DFT results

Task: estimate the PBEsol on HSE06 geometries result for interstitial H (charge +1; 4.7 Å into the GaN from the interface at the Ga face (0001) of GaN; nearest its centre are H at 0.0 Å, N at 1.0 Å and Ga at 2.0 Å) in a stack of SiO2 on polar GaN surfaces (remark: atoms' shifts narrowly missed their lab check; one small model of the interface).
Answer: defect-induced initial-state N 1s core-level shift for one atom 1.0 Å from the defect center 0.75 eV, defect-induced initial-state Ga 2p core-level shift for one atom 2.0 Å from the defect center 1.12 eV, defect-induced initial-state Ga 2p core-level shift for one atom 2.2 Å from the defect center 0.39 eV, defect-induced initial-state N 1s core-level shift for one atom 2.4 Å from the defect center 0.59 eV, defect-induced initial-state Ga 2p core-level shift for one atom 2.5 Å from the defect center 0.38 eV and defect-induced initial-state Ga 2p core-level shift for one atom 2.6 Å from the defect center 0.39 eV

Task: estimate the optB88-vdW//rev-vdW-DF2 result for cyclo[CH2CH2CH2CH2CHCH](ads) on Ir(111) (remark: the same calculation in rev-vdW-DF2 missed its lab check).
Answer: adsorption energy ΔE_ads (exothermic negative) -1.28 eV and formation energy relative to CH4(g) and H2(g) 3.93 eV

Q: What does transition-state theory on r²SCAN+rVV10 give for tetrakis(tert-butoxo)hafnium adsorbed on a full inhibitor layer of acetylacetone (enol) (bound by Hacac → C5H7O2* + ½ H2; 2.7 per nm²), less one molecule per cell, on clean (111) facet of Cu (at a gas pressure of 10 Pa, in a 1.48 nm² simulation cell) (remark: not checked against measurements; the inhibitors move aside, over an unknown barrier; with estimated vibrations)?
A: The log10 θ_mol,eq (fractional, non-reactive) at 250 °C is -7.7.

Q: What does r²SCAN on r²SCAN+rVV10 geometries give for paired Al_Zr and V_O at the 180° DW on (010) in o-ZrO2 (Pca2_1) (tetragonal mode preserved across the wall, polar layers in registry, charge state +1, defect pair at (0, 0, 0) and (-0.25, -0.25, 0.25) in the nonpolar parent cell, 3-fold coordinated O site, one pair per 54 Å² of wall, wall motion with O remaining inside its cation tetrahedron) (remark: not checked against measurements; the wall slides freely from some places; no true barrier, as the top lies below an end in this method; uncorrected for its images' field, which can attract the wall)?
A: The energy barrier for the DW to step through the point defect, easy direction of motion is -0.004 eV and the energy barrier for the DW to step through the point defect, hard direction of motion is 0.395 eV.

Task: estimate the r²SCAN+rVV10 result for Zn/Mo co-substituted ZrO2 (monoclinic, P21/c) with cation fractions of 3.12% and 3.12%, respectively (no applied stress, one SQS realization with cell contents Zr30ZnMoO64).
Answer: cell angle beta 99.0 degrees and crystal volume per cation-sublattice site 34.81 Å3

Q: What does a collision-limit estimate on r²SCAN-D4//PBE0-D3(BJ) give for the gas-phase reaction Si(NMe2)3(OtBu) → Si(NMe2)2(OtBu) + NMe2 (remark: not checked against measurements)?
A: The upper limit of log10 k∞ (k∞ in s⁻¹) at 200 °C is -20.5, the upper limit of log10 k∞ (k∞ in s⁻¹) at 300 °C is -13.3 and the upper limit of log10 k∞ (k∞ in s⁻¹) at 400 °C is -8.3.

Q: What does r²SCAN+rVV10 give for a slab model of the orthorhombic Pca21 HfO2 (101) surface (free-standing, 8 cation layers) (P along c, 1 F⁻ added to the P+ surface and 1 H⁺ to the P− surface per 36 Å²) (remark: not checked against measurements)?
A: The cation interlayer relaxation Δd_1,2 vs. bulk (counted from the P+ surface) is -8.8 %, the cation interlayer relaxation Δd_2,3 vs. bulk (counted from the P+ surface) is 0.8 %, the cation interlayer relaxation Δd_3,4 vs. bulk (counted from the P+ surface) is 0.0 %, the cation interlayer relaxation Δd_4,5 vs. bulk (counted from the P+ surface) is 0.5 %, the cation interlayer relaxation Δd_5,6 vs. bulk (counted from the P+ surface) is -1.8 % and the cation interlayer relaxation Δd_6,7 vs. bulk (counted from the P+ surface) is 5.4 %.

Q: What does transition-state theory on optB88-vdW//r²SCAN+rVV10 (no better than guessing on published processes) give for the initial uptake of RuO4 after the inhibitor C6H6 (100 Pa; a layer with a one-molecule gap in each cell wherever it stays) on clean Ru(0001) vs. amorphous SiO2 with 4.1 OH/nm² (precursor pressure of 10 Pa) (remark: r2SCAN+rVV10 missed its lab check on sticking probabilities; first steps on ideal surfaces, not a film's selectivity; one patch of a glass that a learned potential made; the limits are for a further step that takes 1 s or no time; the slab has a lower form; this approach missed its lab check on selectivity; uptake on Ru(0001) may be too high)?
A: The lower limit of log_10[R_uptake(Ru(0001))/R_uptake(SiO2)] at 150 °C is 10.1 and the maximum log10 ratio of uptake rates, Ru(0001) over SiO2, at 150 °C (upper bound) is 22.2.

Q: What does PBE0-D3(BJ)//ωB97X-D3(BJ) give for the product complex of the gas-phase protolysis Ti(N(CH3)2)3Cp + HCl → Ti(N(CH3)2)2CpCl + HN(CH3)2 (multiplicity = 1) (remark: not checked against measurements)?
A: The relative enthalpy at 298 K (vs. separated reactants) is -91.8 kJ/mol.

Q: What does HSE06 give for the P interstitial (P_i) in rutile MgF2 (P42/mnm) (remark: a lower state may be missing; this method missed its lab check on levels)?
A: The ZPL position for electron capture by a center of charge +2 is 4.85 eV, the Franck–Condon shift for electron capture at charge +2 is 2.36 eV, the avg. phonon energy (e⁻ capture at q = +2) is 55 meV, the S (Huang–Rhys, lower bound) for e⁻ capture at q = +2 is 42.8, the classical barrier for nonradiative electron capture in the +2 charge state is 0.66 eV and the peak emission energy Eem for electron capture at charge +2 (if radiative) is 2.49 eV.

Q: What does r²SCAN give for an O atom (neighbours Zn at 1.90 Å (which has 4 O), Zn at 1.97 Å (4 O), Zn at 2.00 Å (4 O), Zn at 2.09 Å (5 O); 3.06 Å from the defect) at an O vacancy holding one H (charge -1; as H on metal; the missing O was bonded to 2 Ga and 2 Zn; nearest metals Ga at 1.3 Å, Zn at 1.8 Å, Zn at 2.0 Å, Zn at 3.1 Å and Ga at 3.6 Å) in a-In–Ga–Zn–O with cation ratio In:Ga:Zn = 1:3:6 (remark: not checked against measurements; a learned potential made the glass; metals trap two of the electrons, and in HSE06 such forms are almost never as stable as charge +1; includes a lasting rearrangement of the glass; without the cell's charged background, about 0.2 eV higher per unit of positive charge; with the core hole its sign may differ)?
A: The initial-state chemical shift of the O 1s binding energy from its mean in the defect-free film is -0.06 eV and the initial-state oxygen 1s core-electron binding energy minus that of the same atom without the defect is 0.80 eV.

Task: estimate the PBE0-D3(BJ)/SMD//B3LYP-D4 result for the aqueous GeH2(OH)-SGeH3 + OH⁻ reaction (Ge–S cleavage, GeS2 cluster model) (microsolvated by 3 extra waters, 1 mol/L etchant, associative route) (remark: this method missed its lab check).
Answer: ΔG‡(25 °C, largest rise from reactants or any earlier minimum) 48.6 kJ/mol and log10 k (Eyring, per bond, k in s⁻¹, 25 °C, 1 M etchant) 4.3

Q: What does rev-vdW-DF2 give for Cu(CH3N(CH3)CH2C(CH3)O) adsorbed on Al-terminated θ-CuAl2(001) (remark: this method missed its lab check)?
A: The formation energy relative to Cu(s), CH4(g), H2O(g), NH3(g) and H2(g) is 3.24 eV.

Q: What does HSE06 + Boltzmann transport with a constant mean free path give for Ca3Al2Si2 (Immm) (r2SCAN structure, axes a < b < c) (remark: not checked against measurements)?
A: The transverse orbital magnetoresistance Δρ/ρ at Bλ = 100 T nm (averaged over three axes) is 0.64 %, the transverse orbital magnetoresistance Δρ/ρ at Bλ = 1000 T nm (averaged over three axes) is 28 %, the orbital Δρ∥/ρ0 averaged over three axes at Bℓ = 100 T·nm is 0.40 % and the orbital Δρ∥/ρ0 averaged over three axes at Bℓ = 1000 T·nm is 13 %.

Task: estimate the optB88-vdW on rev-vdW-DF2 geometries result for an ordered monolayer of the alkyne C20H38 (Si-H* + R-C≡CH → Si-CH=CHR*, R = octadecyl) on Si(111):H (1 H per topmost Si) (5.21 × 10¹⁴ molecules/cm², 2 per cell) (remark: not checked against measurements).
Answer: reaction energy per molecule relative to the uncoated surface and gas-phase molecules (negative = favorable) -3.37 eV

Task: estimate the CCSD(T)//PBE0-D3(BJ) result for the gas-phase reaction ZnCpCl → ZnCp + Cl.
Answer: BDE at 298 K 428.3 kJ/mol

Q: What does one-shot HSE06 on r²SCAN+rVV10 orbitals and geometries give for a freestanding (100)-oriented rutile TiO2 (P42/mnm) film 6 cation layers thick (2×2 lateral supercell (A = 54 Å²), top and bottom surfaces each carrying 1 H2O) (remark: this method missed its lab check; sensitive to the arrangement of H; the k-mesh can miss a band edge)?
A: The ionisation energy from the bulk band edge (mean of both faces) is 8.08 eV.

Q: What does binary-encounter-Bethe (BEB) theory on Hartree-Fock orbitals with an ωB97M-V threshold give for gaseous SiEtF (name: ethylfluorosilicon) (remark: not checked against measurements)?
A: The electron-impact TICS at 70 eV is 9.47 Å², the electron-impact TICS at 100 eV is 9.23 Å², the electron-impact TICS at 200 eV is 7.37 Å², the electron-impact TICS at 500 eV is 4.36 Å² and the electron-impact TICS at 1000 eV is 2.66 Å².

Q: What does r²SCAN give for off-center H on the Al site in AlIr (Pm-3m)?
A: The point-defect relaxation volume from a 216-site supercell calculation is -5.3 Å3, the nearest defect atom–Ir distance is 1.75 Å, the distance of the H defect atom from the centre of its site is 1.19 Å and the Bader charge on the H point-defect atom is -0.09 e.

Task: estimate the HSE06 result for Ni at the Si position (Ni_Si) in 3C-SiC (charge state -1, 3 unpaired electrons) (remark: its small supercell probably lowers the symmetry; from a small supercell, whose images affect the defect strongly).
Answer: Ni–C distance to the 4 nearest C neighbors 1.97 Å and Ni–C bond-stretching stiffness for each of the 4 C atoms closest to Ni 7.0 eV/Å²

Q: What does r²SCAN on PBEsol geometries give for antisite mixing between the sublattices of TiSi2 (Cmcm) (long-range atomic order 0.75, ordered limit 1, random limit 0)?
A: The density of states at the Fermi level is 0.38 states/(eV atom) and the E − E_perfect per atom is 0.237 eV per atom.

Q: What does rev-vdW-DF2 with HSE06 band edges give for Fe on In's site in In3AlAs4 (P-43m) (an ordered alloy, with the pure elements as reservoirs) (remark: not checked against measurements)?
A: The formation energy (EF = Eg/2) is 1.43 eV and the most stable charge state with the Fermi level at midgap is 0.00 e.

Q: What does transition-state theory with Eckart tunneling on PBE0-D3(BJ)//ωB97X-D3(BJ) give for the ligand-exchange pathway from SiH(CH3)3 + AlCl3 to SiHCl(CH3)2 + Al(CH3)Cl2 in the gas phase (remark: not checked against measurements)?
A: The log10 k at 100 °C (high-pressure limit, k in cm³ molecule⁻¹ s⁻¹) is -28.7, the log10 k at 200 °C (high-pressure limit, k in cm³ molecule⁻¹ s⁻¹) is -25.7, the log10 k at 300 °C (high-pressure limit, k in cm³ molecule⁻¹ s⁻¹) is -23.8 and the log10 k at 400 °C (high-pressure limit, k in cm³ molecule⁻¹ s⁻¹) is -22.4.

Task: estimate the HSE06 (partly with r²SCAN force constants) + T-matrix and Boltzmann transport result for Sn at the Ga position (Sn_Ga) in monoclinic Ga2O3 (1×10²⁰ defects per cm³ on octahedral gallium sites, each of charge +1, ignoring scattering by free electrons and holes) (remark: the same calculation in r2SCAN missed its lab check on dopants that give free carriers; the defect's scattering is probably a little low; the longest shear waves are probably too slow).
Answer: average rate of phonon scattering by defects at 1 THz 0.082 ns⁻¹